{"compound": "hafnium tungsten selenide (HfWSe8)", "space_group": "P422, #89", "method": "PBE", "lowest optical phonon at the zone centre (negative if imaginary) [cm⁻¹]": 91.60}